compound  symmetry  case  theory  result
Mo₂ZnO₇  P2₁, No. 4  -  DFT-r2SCAN  volume 18.1 Å³/atom
GaAuTe₂  Ibam, No. 72  -  DFT-r2SCAN  density 7.10 g/cm³; energy above competing phases -15 meV/atom; cohesive energy 3.00 eV/atom
Bi₈Te₃  R-3m, No. 166  -  r²SCAN+rVV10  rise in the lattice thermal conductivity in r2SCAN at 300 K with one isotope of each element 0.3 %
Nb₃B₃C  Cmcm, No. 63  -  r²SCAN+rVV10  formation energy -0.80 eV/atom
NaP₂  C2/m, No. 12  -  DFT-r2SCAN  magnetic moment 0.00 μB/atom
3R-silver gallate  -  -  r²SCANh  electronic permittivity 5.19; lowest optical vibration at Γ 80 cm⁻¹; highest vibration at Γ, with the longitudinal shift 704 cm⁻¹
SrCa2Ga2Si2  Immm  -  DFT-r2SCAN  volume 24.6 Å³/atom
O3-ScNaO₂  R-3m, No. 166  -  DFT-r2SCAN  calculated least direct gap 5.25 eV
Ru₄Ti₃Si  R-3m, No. 166  -  DFT-r2SCAN  magnetic moment 0.00 μB/atom
CuSbS₃  R-3, No. 148  -  r²SCAN+D4  bulk modulus 43 GPa
hP12-tungsten diboride  P6₃/mmc, No. 194  (20-25) slab  DFT-r2SCAN  surface energy 2.50 J/m2
SrHfO3  Pnma  gap: G0W0  MPB, on r²SCAN with the gap of G0W0@r²SCAN  shortest wavelength at which a waveguide's dispersion is anomalous 533 nm
Ga₂Mn₃Lu₃Si  P-62m, No. 189  -  r²SCAN+DMFT at 600 K with a fixed double counting, paramagnetic, from the conductivity under 0.5 eV  plasma energy of the conductivity under 0.5 eV by DMFT 3.02 eV
NbSi  Pnma, No. 62  (210) slab  DFT-r2SCAN  surface energy 1.31 J/m2
Cr₂Ba₃Se₆  R-3c, No. 167  -  DFT-r2SCAN  magnetic moment 0.00 μB/atom
Nb2Cu  P4/nmm  -  DFT-r2SCAN  formation energy 0.05 eV/atom